Within HISS, V_Si + 3 H near the Si₄O₅N₂/Si(001) interface (1.0 Å on the silicon side of interface no. 1) (remark: one site in one model; the same calculation in HSE06 missed its lab check) is found to have a transition level above valence band of Si (+1/0) of 0.73 eV and a transition level above valence band of Si (0/-1) of 1.32 eV. Within DFT-r2SCAN, a complex of sulfur with a Si dangling bond (back-bonded to 2 Si + 1 O) in the near-interface region of HfO₂ on Si(001) (depth 0.5 Å in the Si, upper (001) face against HfO₂, interface 1) (remark: one site in one model; a lower structure may be missing; the passivant also bonds to other atoms; the defect moves or rebonds away from this site; the same calculation in HSE06 missed its lab check) is found to have a transition level above valence band of Si (+1/-1) of 0.04 eV. interstitial O near the SiO₂/Si(001) interface (d = 0.4 Å into Si from interface 1, 2-fold Si coordination for q = +2, 2-fold for q = -2) was studied in DFT-r2SCAN (remark: one site in one model; one charge is only metastable; includes a wider rearrangement of the stack; its rebonding leaves an atom further out short of a bond; the same calculation in HSE06 missed its lab check), where its transition level above valence band of Si (-1/-2) equals 1.05 eV. Within DFT-HSE06, a Si vacancy near the interface of Si2N2O on Si(001) (2.3 Å into the Si from interface 1, at a site bonded to 4 Si) (remark: one site in one model; one charge is only metastable; a nearby site is lower; a lower state of another sort isn't counted; includes a wider rearrangement of the stack; this method missed its lab check) is found to have a transition level above valence band of Si (0/-1) of 1.63 eV, a transition level below conduction band of Si (0/-1) of -0.51 eV, a transition level above valence band of amorphous Si2N2O (0/-1) of 3.13 eV and a transition level below conduction band of amorphous Si2N2O (0/-1) of 1.88 eV. a Si vacancy near the interface of HfO2/SiO2 on Si(110) (6.5 Å into the Si from interface 1, the upper (110) face of Si against SiO2, at a site bonded to 4 Si) was studied in HISS (remark: one site in one model; a nearby site is lower; a lower state of another sort isn't counted; the same calculation in HSE06 missed its lab check), where its transition level above valence band of Si (-1/-2) equals 1.36 eV. an O vacancy near an interface of the ZrO₂/SiO₂/Si(001) stack (2.3 Å into amorphous SiO₂ from interface 3 (second SiO₂/ZrO₂ interface), site bonded to 2 Si) was studied in DFT-r2SCAN (remark: one site in one model; a metastable level in HSE06; includes a wider rearrangement of the stack; not converged with the cell's size; the same calculation in HSE06 missed its lab check), where its transition level above valence band of Si (+2/+1) equals 0.44 eV. interstitial O near the interface of Hf0.5Zr0.5O2/SiO2 on Si(001) (0.1 Å into the Si from interface 4, the lower (001) face of Si against SiO2, bonded to 2 Si at charge 0, bonded to 2 Si at charge -2) was studied in DFT-HSE06 (remark: one site in one model; one charge is only metastable; the defect moves or rebonds away from this site; not converged with the cell's size; its depth differs with its charge; this method missed its lab check), where its transition level above valence band of Si (0/-2) equals 1.98 eV, its transition level below conduction band of Si (0/-2) equals -0.85 eV, its transition level above valence band of amorphous Hf0.5Zr0.5O2 (0/-2) equals 5.26 eV, its transition level below conduction band of amorphous Hf0.5Zr0.5O2 (0/-2) equals 0.04 eV, its transition level above valence band of amorphous SiO2 (0/-2) equals 5.79 eV and its transition level below conduction band of amorphous SiO2 (0/-2) equals 1.68 eV. Within HISS, a near-interface N–H complex (N on the Si site) in Si₃N₄/Si(001) (2.1 Å on the silicon side of interface no. 1) (remark: one site in one model; one charge is only metastable; includes a wider rearrangement of the stack; its depth differs with its charge; the same calculation in HSE06 missed its lab check) is found to have a transition level above valence band of Si (0/-1) of 1.85 eV and a transition level above valence band of Si (-1/-2) of 2.10 eV.